DFT results

1. Na2TaNbO6 (space group Fm-3m), at 12 GPa: PBEsol enthalpy relative to the Pmm2 phase 1.68 meV/atom
2. Cu1 H12 N2 O6 Sn1 (space group P-1), (100) biaxial strain, ε = -3%: PBEsol+D3 net magnetization 0.0 μ_B/atom
3. NbAs (space group Fm-3m): LDA DOS near E<sub>F</sub> (about ±0.2 eV) 0.844 states/eV per atom, mean carrier speed at the Fermi energy 5.533 10⁵ m/s
4. Be2 Cl1 N2 Y1 (space group P-6m2), (0001) biaxial strain, ε = +0.8%: PBEsol (remark: doubtful) directionally averaged hole effective mass (harmonic mean) 1.277 m_e
5. Cs2 Ge1 I6 Sr1 (space group P4/mmm), at a pressure of 1.5 GPa: PBEsol computed electronic band gap 1.2 eV
6. Fe2 P2 Sr1 (space group I4/mmm), using the SrFe<sub>2</sub>As<sub>2</sub> cell parameters: LDA DOS near E<sub>F</sub> (about ±0.2 eV) 0.452 states/eV per atom
7. 1T-SnS<sub>2</sub>: LDA bulk modulus K 44 GPa; vs expt.: bulk modulus 29 GPa (berndtite, single crystal, linear P-V fit to 5 GPa, static compression)
8. Al1 B1 Ga1 N3 (space group P3m1), at a pressure of 1.5 GPa: PBE cell parameter a 2.985 Å, lattice parameter c 14.64 Å, density 4.396 g/cc, average nearest-neighbor distance ⟨d<sub>NN</sub>⟩ 1.739 Å, shortest center-to-vertex distance in the N coordination polyhedron 1.513 Å, maximum first-shell N–neighbour separation r<sub>max</sub> 1.957 Å
9. SrGeTi2O6 (space group P4mm): GW (G0W0 from PBE) computed electronic band gap 3.0 eV
10. B2 Cl8 Mg1 (space group P-3m1): PBE0@PBE computed min. direct gap 5.735 eV
11. Mn1 S1 (space group P6<sub>3</sub>mc), at a pressure of 2 GPa: r²SCAN (remark: doubtful) DOS near E<sub>F</sub> (about ±0.2 eV) 0.693 states/eV per atom, mean carrier speed at the Fermi energy 2.744 10⁵ m/s
12. Ge3 Mg4 N8 Si1 (space group P1): PBE (remark: doubtful) directionally averaged hole effective mass (harmonic mean) 2.160 m_e